Within ωB97M-V/SMD//B3LYP-D4, the third saddle point along the neutral hydrolysis path of the Si-O bond of Si(OH)3-OSi(OH)3 (cluster model for SiO2) in water (6 further explicit waters, in pure water, associative path; at this point: H transfer) is found to have a Wiberg bond index of the Si–O bond to the leaving group of 0.40, a central Si atomic charge (IAO) of 1.88 e and an intrinsic atomic orbital (IAO) charge of the departing oxygen of -0.91 e. The reaction Si-O + H2 → Si-H + H-O of one molecule with one Si-O bond in glassy MgSiO3 (for one 1.65 Å Si–O bond chosen for a low-energy transition state, attacked Si bonded to 4 O, leaving O bonded to 1 Si and 2 Mg at 93° and 113° to that bond) was studied in r²SCAN+rVV10 (remark: a learned potential made the glass), where its change in zero-point energy on forming the prereaction complex from the gas-phase molecule and the empty glass equals 0.14 eV. La,Ce-codoped m-Hf0.5Zr0.5O2 (P21/c), 6.25% La and 3.12% Ce per cation site, compensating V_O on 1.56% of O sites (stress-free, Zr15Hf14La2CeO63 SQS supercell, one configuration) was studied in DFT-PBEsol (remark: not checked against measurements), where its E − E_Pca2_1 equals -23.2 meV per formula unit. Within PBEsol on rescaled r²SCAN geometries, cleavage on the (100) plane of Ti2N (space group P42/mnm) (anti-rutile-type structure, with a stepped cut in a cell of 3.02 × 9.87 Å) (remark: not checked against measurements; may be of another magnetic state) is found to have an ideal work of separation to form two relaxed surfaces in the most favorable configuration found with r2SCAN of 5.89 J/m^2. Within rev-vdW-DF2, the reaction MoCp2* → Mo(cyclo[CCHCHCHCH])(Cp)* + H* on Si-terminated Mo5Si3(110) (remark: this method puts whole depositions too far uphill) is found to have a reaction energy E_rxn, non-interacting separate adsorbates of -0.77 eV. Si–Si cleavage through NH3-assisted water attack on SiHF2-SiH3 (a molecular model of silicon) in aqueous solution (1 M etchant, 3 more waters treated explicitly, associative channel) was studied in ωB97M-V/SMD//B3LYP-D4 (remark: this method missed its lab check), where its Gibbs free energy of the reactant complex relative to the separated reactants at 25 °C equals 25.1 kJ mol⁻¹, its free energy of TS1 with respect to the isolated reactants at 25 °C (Si–O formation with 2 H transfers) equals 27.4 kJ mol⁻¹, its ΔG(INT1, adduct) at 25 °C relative to separated reactants equals -23.7 kJ mol⁻¹, its ΔG(TS2, Si–Si cleavage) vs. separated reactants at 25 °C equals 30.1 kJ mol⁻¹, its ΔG(IM2) relative to isolated reactants (bond cleaved, new group on central atom, T = 25 °C) equals 16.5 kJ mol⁻¹ and its free energy at 25 °C of the third activated complex (2 hydrogen transfers) with the separated reactants taken as zero equals 24.6 kJ mol⁻¹. Within PBEsol ΔSCF on r²SCAN+rVV10 geometries, an O atom (bonded to H and C; donating an H bond to F) of intact adsorbed acetic acid on a-HfO2 with F coverage of 6.7 nm⁻² (adsorbate coverage of 0.84 per nm²) (remark: its lab check passed, but had no case like this; one small patch, and a learned potential made the glass; the surface is metastable, as it has a lower form; at best metastable, as a reacted form is lower; a bond of the surface opens) is found to have an O 1s core-level binding energy (CLBE, from the surface's pre-adsorption vacuum level, aligned to one measured peak) of 540.05 eV and an E_B(O 1s) − E_B(substrate O 1s) of 4.27 eV. An O atom (bonded to 2 In and 1 Ga; 2.72 Å from the defect) at an O vacancy with one H 3.1 Å away (charge -1; as H on metal; the missing O was bonded to 2 Ga and 1 Zn; the metals nearest to the vacant site are In at 1.8 Å, Zn at 2.1 Å, Ga at 2.7 Å, In at 3.0 Å and Ga at 3.1 Å) in amorphous 1:1:2 indium-gallium-zinc oxide was studied in DFT (r2SCAN) (remark: such values missed their lab check; a learned potential made the glass; it may ionize in a larger cell; metals trap two of the electrons, and in HSE06 such forms are almost never as stable as charge +1), where its ¹⁷O quadrupole coupling constant (C_Q) equals 4.60 MHz and its quadrupole asymmetry parameter η equals 0.32. Within rev-vdW-DF2//r²SCAN+rVV10, the etch step *InCl2 + Cl2(g) → *InCl2-Cl + Cl (on 1 P), where Cl is shared with In (Cl2 splitting its Cl-Cl bond; once the site has reacted with 2 Cl2) on bare InP(110) (1.47 nm² cell) (remark: not checked against measurements; a barrierless path may exist; a higher saddle may lie on the way; a lower path may exist; the reference surface relaxed to a lower form; the saddle covers only a later part of the step; the saddle covers only part of the step) is found to have an activation energy of the reverse reaction of 0.15 eV. Within RPBE on r²SCAN geometries, the recoil ejection of WO from the surface of initially bare W(110), then modified (added O: 1.2 per nm²) (kick along the outward normal to the group WO as a whole with ligands that it shared with its neighbours, which has 10 W-W and 2 O-W bonds to the surface and whose W lies 1.16 Å below the highest atom, 0.85 nm² cell at 0 K) (remark: the same calculation in r2SCAN missed its lab check on differences between elements' cohesive energies) is found to have a neutral WO removal energy at frozen geometry of 11.20 eV. Within hybrid DFT (HSE06), the complex formed by a substitutional Pt dopant and a substitutional Te dopant in Si-I (minimum-energy configuration at every charge state) is found to have a minimum eigenvalue of the elastic dipole tensor P(q = +1), electron chemical potential at the VBM (positive for a defect that expands the host) of -1.2 eV, a middle of the three eigenvalues of the elastic dipole P, charge state q = +1, Fermi level pinned at the VBM, P > 0 for expansion of 6.7 eV and a largest elastic dipole eigenvalue at charge +1, Fermi energy at the valence-band maximum (positive if the lattice expands) of 15.0 eV. Within DD-PBE0 on HSE06 geometries, Cu incorporated on the La sublattice in A-type La2O3 (charge -1, spin 1/2, about Cs symmetry, nucleus: Cu with 4 O at 1.93 to 2.12 Å and 2 La at 3.20 Å, part of the defect and with the most spin) is found to have an atomic spin population (Voronoi partitioning) of 0.658 electrons. Within ωB97M-V/SMD//B3LYP-D4, the first intermediate in the aqueous cleavage of the Si-Si bond of SiH2(OH)-SiH3 (a cluster model of silicon) by HF2⁻ with NH4⁺ (3 further explicit waters, etchant at 1 mol/L, its parts already together, associative path; at this point: adduct) is found to have a Wiberg bond index of the Si–Si bond to the leaving group of 0.96, a central Si atomic charge (IAO) of 0.91 e, an intrinsic atomic orbital (IAO) charge of the departing silicon of 0.32 e and a Wiberg bond index of the newly formed Si–F bond of 0.47. Ru incorporated on the Al sublattice in Al8SbAs7 (space group #216) (ordered alloy, 16e, local environment 3As+1Sb, average bond 2.49 Å) was studied in r²SCAN with HSE06 band edges (remark: less sure for a partly filled d or f shell), where its charge-state transition level (1+/0) referenced to the VBM equals 0.90 eV, its charge-state transition level (1+/0) under the CBM equals 0.76 eV, its charge-state transition level (0/1−) referenced to the VBM equals 1.43 eV and its charge-state transition level (0/1−) under the CBM equals 0.23 eV. The reaction La(C2H5)* + 2 Cl* → La vacancy + LaCl2(C2H5)(g) at a top La atom (originally bonded to 8 Cl) on (10-10) LaCl3 (1.96 nm² slab cell) was studied in ωB97M-V//r²SCAN+rVV10 (remark: not checked against measurements), where its ΔE_des of the etch product equals 5.19 eV. Within DFT (r2SCAN), nitrogen displaced off-center from the rhodium lattice site in Rh2Si (space group #62) (Rh (4c), 1NN: Si, 2.39 Å) (remark: not checked against measurements) is found to have a formation energy relative to the most stable N site in the extreme Si-rich limit, where a native defect has zero formation energy of 0.54 eV and an E_f − E_f,min for N sites at mid-range chemical potentials of 0.54 eV. An O atom (of a hydroxyl; neighbours Zn at 1.93 Å (which has 6 O), Zn at 2.02 Å (5 O); H at 0.967 Å; 0.97 Å from the defect) at interstitial H (charge -1; as a hydroxyl; nearest metals Zn at 2.3 Å, Zn at 2.4 Å, Zn at 2.6 Å, Ga at 2.8 Å and Ga at 3.5 Å) in amorphous 1:2:1 indium-gallium-zinc oxide was studied in HSE06 on r²SCAN geometries (remark: such values missed their lab check; a learned potential made the glass; metals trap two of the electrons, and in HSE06 such forms are almost never as stable as charge +1; includes a lasting rearrangement of the glass), where its ¹⁷O quadrupole coupling constant (C_Q) equals -7.54 MHz and its quadrupole asymmetry parameter η equals 0.73. As on O's site in bixbyite In2O3 (space group Ia-3) (charge +3, As relaxed off the site, like an interstitial beside a vacancy, no free-carrier scattering, 1e20 defects/cm³) was studied in PBEsol (partly with r²SCAN force constants) + T-matrix and Boltzmann transport (remark: the same calculation in r2SCAN missed its lab check on dopants that give free carriers; the defect's scattering is probably a little low), where its LTC at 300 K with a 20 nm boundary MFP equals 2.64 W/(m K), its LTC at 300 K with a 100 nm boundary MFP equals 3.60 W/(m K) and its LTC at 300 K with a 1000 nm boundary MFP equals 5.26 W/(m K). a lone Zn ad-atom on Ir(100) was studied in transition-state theory on PBEsol with r²SCAN+rVV10's prefactor (remark: the same calculation in r2SCAN+rVV10 missed its lab check on barriers), where its hopping rate per path in the easiest direction at 25 °C equals 1.4 s⁻¹, its hopping rate per path in the easiest direction at 100 °C equals 440 s⁻¹, its hopping rate per path in the easiest direction at 250 °C equals 320000 s⁻¹ and its hopping rate per path in the easiest direction at 400 °C equals 1.2e+07 s⁻¹. Within r²SCAN+rVV10, a supported Re_3 cluster on bare GaAs(110) (minimum-energy configuration found, non-reacted with the surface) (remark: this method missed its lab check; may include a change of the surface itself; an atom lies within the surface; a much lower form may have been missed; rests on an intact structure that is metastable against reacting with the surface; the flat form isn't level) is found to have a per-atom dissociation energy of the supported cluster into isolated adatoms of 1.25 eV, a detachment energy of one atom to an isolated adatom of 2.40 eV, an excess energy per atom relative to the bulk metal of 2.89 eV and a per-atom atomization energy of the supported cluster, to free atoms and the bare surface of 5.07 eV. An ordered monolayer of the thiol C12H10S (R-SH → RS* + H*, R = biphenyl-4-yl, H* on a surface anion) on bare rutile SnO2(110) (molecular coverage 4.66 nm⁻², 2 per periodic cell) was studied in rev-vdW-DF2 (remark: this kind of calculation missed its lab check; sensitive to the slab's thickness; such tilts were far too large), where its average tilt of the tails away from the perpendicular to the surface equals 20.5 deg. The complex formed by Ca incorporated on the Ga sublattice and an O vacancy in β-Ga2O3 (space group #12) (with the O site 3-coordinated by Ga (⟨d⟩ = 1.91 Å) and the Ga site 6-coordinated by O (⟨d⟩ = 2.00 Å), net spin moment 1 μ_B at q = +2, 0 μ_B at q = +1, q = +2 metastable) was studied in HISS (remark: the host also self-traps holes; such values missed their lab check), where its vertical photoionization energy for hole emission from charge state +2 equals 2.36 eV. Within DFT (r2SCAN), As on O's site in cubic Sc2O3 (space group Ia-3) is found to have a no. of unpaired electrons for defect charge +7 of 0.0. A Ti atom (bonded to 1 C at 2.09 Å and 5 N at 2.10 to 2.17 Å; bonded to the added C; 2.3 Å into the electrode from the electrode's outer plane that the polarization points towards) at C on N's site (1.1 Å into the electrode from the electrode's outer plane that the polarization points towards) in a stack of TiN(111)/Hf0.5Zr0.5O2 (orthorhombic)/TiN(111) + 5.6 O/nm² was studied in r²SCAN ΔSCF (remark: atoms' shifts narrowly missed their lab check; one small model of the interface; the oxide has a head-to-head domain wall), where its Ti 2p BE shift vs. the same atom without the defect equals -0.09 eV.